Simulation summary

| Compound | Space group | System | Method | Remark | Result |
|---|---|---|---|---|---|
| silver ruthenium tantalum oxide (AgRuTaO<sub>5</sub>) | Pbam, no. 55 | - | r2SCAN meta-GGA | - | maximum local magnetic moment 1.04 μB; magnetisation μ<sub>0M</sub> 0.00 T; energy gain of the FM state over the most stable alternative spin configuration -76 meV per magnetic atom |
| platinum indium arsenide (Pt<sub>3</sub>InAs<sub>5</sub>) | P2<sub>1</sub>2<sub>1</sub>2<sub>1</sub>, no. 19 | - | r2SCAN+rVV10 | - | ΔE<sub>f</sub> -0.46 eV atom⁻¹ |
| orthorhombic MnCoSi | Pnma | - | r2SCAN meta-GGA | - | net magnetization 1.32 Bohr magnetons per atom |
| Be19B2C9 | R3m | (0001) surface | r2SCAN meta-GGA | - | surface energy per unit area 0.74 J/m² |
| Mn<sub>4</sub>Co intermetallic | R-3m, no. 166 | (01-15)-oriented surface | r2SCAN meta-GGA | - | work function φ 4.52 eV |
| indium molybdenum oxide (In<sub>3</sub>MoO<sub>6</sub>) | Ia-3, no. 206 | - | r2SCAN meta-GGA | - | ΔE<sub>f</sub> -1.80 eV atom⁻¹ |
| zinc beryllium oxide (Zn<sub>2</sub>BeO<sub>3</sub>) | Cc, no. 9 | - | r2SCAN meta-GGA | - | calculated density 5.28 g/cm³; energy relative to competing phases 36 meV per atom; cohesive energy of the solid 4.59 eV atom⁻¹ |
| SrCrN2 | I-42d | - | a test of r2SCAN's magnetic order (no splitting calculated) | not an altermagnet | average altermagnetic spin splitting (HSE06) 0.000 eV |
| copper iron vanadium oxide (CuFeVO<sub>5</sub>) | C2/c, no. 15 | - | HSE06 hybrid DFT | - | average altermagnetic spin splitting (HSE06) 0.074 eV |
| HgCuPCl | P2<sub>1</sub>/c, no. 14 | - | r2SCAN+rVV10 | - | volume 21.8 Å^3/atom |
| Sc6FeTe2 | P-62m | - | r2SCAN meta-GGA | - | calculated density 4.86 g/cm³; energy relative to competing phases -5 meV per atom; cohesive energy of the solid 4.36 eV atom⁻¹; DOS at the Fermi level 0.84 per eV per atom |
| barium strontium zirconium oxide (BaSrZrO<sub>4</sub>) | Cmme, no. 67 | - | r2SCAN meta-GGA | - | calculated density 5.56 g/cm³; energy relative to competing phases 30 meV per atom; cohesive energy of the solid 6.37 eV atom⁻¹ |
| Ba6Ni3ScHfRuO18 | R3m | - | r2SCAN+U | - | energy gain of the FM state over the most stable alternative spin configuration -27 meV per magnetic atom |
| strontium nickel boride (SrNi<sub>4</sub>B<sub>4</sub>) | P4<sub>2</sub>/n, no. 86 | - | r2SCAN meta-GGA | - | calculated density 6.23 g/cm³; energy relative to competing phases 112 meV per atom; cohesive energy of the solid 5.30 eV atom⁻¹; DOS at the Fermi level 0.39 per eV per atom |
| chalcopyrite NaPN2 | I-42d | (110) surface | r2SCAN meta-GGA | - | IP 5.40 eV |
| In<sub>2</sub>Ge<sub>2</sub>Te | I4<sub>1</sub>/amd, no. 141 | (1 0 0)-oriented surface | r2SCAN+rVV10 | - | work function φ 4.14 eV |